First-principles data

* S in a void on the film side of the a-Ti<sub>0.50</sub>(Si,Ge)0.50/Si<sub>0.5</sub>Ge<sub>0.5</sub> interface (sample 3, site 1, coordinated by 1 Ti, 3 Ge and 2 Si): HSE06 + spin-orbit coupling segregation energy from the bulk -2.36 eV, shift of the electron barrier 0.048 eV
* B for Si in plane 2 (site 2, with 1 Ti and 3 Si as neighbours) at a contact of amorphous Ti0.50Si0.50 on Si, sample 16: r2SCAN (our DFT code, unrelaxed, k points: 2) segregation energy from the bulk -0.42 eV, shift of the electron barrier 0.186 eV
* As-on-Ge defect in atomic layer 5 (site 3, next to 2 Ge and 2 Si atoms) of the Si<sub>0.5</sub>Ge<sub>0.5</sub>/amorphous Ti<sub>0.50</sub>(Si,Ge)0.50 junction, sample 22: r2SCAN (VASP, relaxed, k points: 4, spin orbit: False) segregation energy from the bulk -0.34 eV, shift of the electron barrier -0.733 eV, volume added by the dopant 0.694 Å³
* Al for Ge in plane 5 (site 3, with 1 Ge and 3 Si as neighbours) at a contact of amorphous Ti0.50(Si,Ge)0.50 on Si0.5Ge0.5, sample 4: HSE06 + spin-orbit coupling segregation energy from the bulk -0.46 eV, shift of the electron barrier 0.780 eV
* Se-on-Ge defect in atomic layer 3 (site 3, next to 3 Ge and 1 Si atoms) of the Si<sub>0.5</sub>Ge<sub>0.5</sub>/amorphous Ti<sub>0.62</sub>(Si,Ge)0.38 junction, sample 4: HSE06 + spin-orbit coupling segregation energy from the bulk -1.37 eV, shift of the electron barrier -0.373 eV
* substitutional P on Si site 4 (1 Ni, 2 Ge and 2 Si neighbors) in plane 2 of the amorphous Ni<sub>0.50</sub>(Si,Ge)0.50/Si<sub>0.5</sub>Ge<sub>0.5</sub> interface (sample 4): HSE06 + spin-orbit coupling segregation energy from the bulk -1.23 eV, shift of the electron barrier -0.171 eV
* P at film void site 3 (neighbors Ti ×4, Si ×4) in a-Ti<sub>0.50</sub>Si<sub>0.50</sub>/Si contact stack sample #17: HSE06 + spin-orbit coupling segregation energy from the bulk -0.84 eV, shift of the electron barrier 0.02 eV
* As for Si in plane 4 (site 1, with 4 Si as neighbours) at a contact of amorphous Ti0.50Si0.50 on Si, sample 14: HSE06 (VASP, unrelaxed, k points: 2) segregation energy from the bulk -0.32 eV, shift of the electron barrier -0.617 eV
* Ga for Ge in plane 1 (site 4, with 3 Ti, 2 Ge and 1 Si as neighbours) at a contact of amorphous Ti0.50(Si,Ge)0.50 on Si0.5Ge0.5, sample 9: HSE06 (VASP, unrelaxed, k points: 2) segregation energy from the bulk -0.73 eV, shift of the electron barrier 0.233 eV
* Si-site Ga at the junction of amorphous Co<sub>0.50</sub>Si<sub>0.50</sub> with Si (sample no. 1, layer 2, site no. 4, local environment: 2 Co, 3 Si): HSE06 (our DFT code, unrelaxed, k points: 2) segregation energy from the bulk -0.78 eV, shift of the electron barrier 0.01 eV
* substitutional Sb on Si site 1 of plane 2, with 4 Si nearest neighbors, in sample 4 of an amorphous Mo<sub>0.33</sub>Si<sub>0.67</sub> contact to Si: r2SCAN (VASP, relaxed, force limit: 0.01, spin orbit: False) segregation energy from the bulk -0.68 eV, shift of the electron barrier -0.394 eV, volume added by the dopant 8.46 Å³
* Si-site Sb at the junction of amorphous Ti<sub>0.50</sub>Si<sub>0.50</sub> with Si (sample no. 11, layer 2, site no. 4, local environment: 3 Ti, 2 Si): r2SCAN (our DFT code, unrelaxed, cells: 4, spin orbit: False) segregation energy from the bulk -1.92 eV, shift of the electron barrier -0.107 eV
* In-on-Ge defect in atomic layer 4 (site 3, next to 2 Ge and 2 Si atoms) of the Si<sub>0.5</sub>Ge<sub>0.5</sub>/amorphous Ti<sub>0.50</sub>(Si,Ge)0.50 junction, sample 10: HSE06 (VASP, unrelaxed) segregation energy from the bulk -0.53 eV, shift of the electron barrier 0.696 eV
* phosphorus replacing silicon at site 2 (surrounded by 2 Ge and 2 Si) in atomic layer 3 of sample 12 of an amorphous Ti<sub>0.50</sub>(Si,Ge)0.50 contact on Si<sub>0.5</sub>Ge<sub>0.5</sub>: HSE06 (VASP, unrelaxed) segregation energy from the bulk -0.63 eV, shift of the electron barrier -1.05 eV
* aluminum dopant at void site 1, surrounded by 2 Ti and 6 Si atoms, in an amorphous Ti<sub>0.50</sub>Si<sub>0.50</sub> contact layer on silicon (wide sample 3): r2SCAN (VASP, relaxed) segregation energy from the bulk -0.59 eV, shift of the electron barrier 0.013 eV, volume added by the dopant 16.7 Å³
* sample 3 of the Si/amorphous Ti<sub>0.50</sub>Si<sub>0.50</sub> junction with Si replaced by In at site 1 of the film (neighbour shell of 4 Ti and 3 Si): r2SCAN (VASP, relaxed, cutoff ev: 420, datasets: semicore, spin orbit: False) segregation energy from the bulk -0.63 eV, shift of the electron barrier 0.066 eV, volume added by the dopant 7.02 Å³